Calculated properties

Calculations on Al5As3Sb2 (space group Imm2) with SCAN yield a hole effective mass m_h* harmonically averaged over directions of 0.308 m0. Calculations on Rb3NaCuI5 (space group Imm2) with r²SCAN+rVV10 yield a hole effective mass m_h* harmonically averaged over directions of 1.130 m0. Calculations on CdZn5STe4Se (space group Cm) with r2SCAN yield a hole effective mass m_h* harmonically averaged over directions of 0.313 m0, a highest Γ-point phonon frequency of the simulation cell of 292.9 cm^-1 and an E_mix (ref. CdZn5SSe5 and CdZn5STe5, both Cm) of 11.95 meV atom⁻¹. Calculations on Hf2S4Se4TiZr (space group C2/m) with MS1 yield a hole effective mass m_h* harmonically averaged over directions of 0.265 m0. Calculations on cesium beryllium bromide (CsBeBr3) (space group Cmc21) with PBEsol+D3(BJ) yield a hole effective mass m_h* harmonically averaged over directions of 1.670 m0. Calculations on Mg5S3Se2 (space group Cm) with optB88-vdW+U (remark: doubtful) yield a hole effective mass m_h* harmonically averaged over directions of 0.991 m0. With PBEsol, we obtain for strontium lead gallium oxide (SrPb3Ga4O10) (space group P1) a hole effective mass m_h* harmonically averaged over directions of 1.480 m0, a shear modulus (VRH average) of 43.53 GPa, an isotropic Young's modulus in the Voigt–Reuss–Hill (VRH) scheme of 116.6 GPa, a ν (Hill average) of 0.339 and an isotropic aggregate V_P of 4.773 km/s. With TASK, we obtain for strontium selenide (SrSe3) (space group P-421m) a hole effective mass m_h* harmonically averaged over directions of 1.389 m0. Calculations on O6SbScSr2 (space group R-3) with r2SCAN (remark: doubtful) yield a hole effective mass m_h* harmonically averaged over directions of 2.179 m0. With HSE06, we obtain for Ca3O5Si (space group P-43m) (remark: doubtful) a hole effective mass m_h* harmonically averaged over directions of 2.288 m0. Calculations on calcium aluminum tantalum oxide (Ca2AlTaO6) (space group Fm-3m) with SG4 yield a hole effective mass m_h* harmonically averaged over directions of 1.126 m0, a shear modulus (VRH average) of 109.8 GPa, an isotropic Young's modulus in the Voigt–Reuss–Hill (VRH) scheme of 275.7 GPa, an elastic constant C11 of 347.3 GPa and an elastic constant C12 of 108.2 GPa. With HSE06, we obtain for barium strontium calcium sulfide (Ba3SrCa2S6) (space group Cm) a hole effective mass m_h* harmonically averaged over directions of 0.618 m0 and an E_mix (ref. Ba2CaS3 and Sr2CaS3, both P-3m1) of 6.925 meV atom⁻¹. With rVV10, we obtain for strontium zinc iodide (Sr2ZnI6) (space group C2/m) a hole effective mass m_h* harmonically averaged over directions of 1.307 m0, a shear modulus (VRH average) of 10.99 GPa, an isotropic Young's modulus in the Voigt–Reuss–Hill (VRH) scheme of 28.37 GPa and a ν (Hill average) of 0.291. Calculations on sodium indium telluride (NaInTe2) (space group P-3m1) with BEEF-vdW yield a hole effective mass m_h* harmonically averaged over directions of 0.429 m0, a shear modulus (VRH average) of 12.08 GPa, an isotropic Young's modulus in the Voigt–Reuss–Hill (VRH) scheme of 31.74 GPa, an elastic constant C11 of 53.19 GPa and an elastic constant C12 of 24.41 GPa. Calculations on Cd3PbS3Te (space group P3m1) with r2SCAN yield a hole effective mass m_h* harmonically averaged over directions of 0.386 m0. With r2SCAN, we obtain for CuGa2PSe2 (space group I-4m2) a hole effective mass m_h* harmonically averaged over directions of 0.246 m0.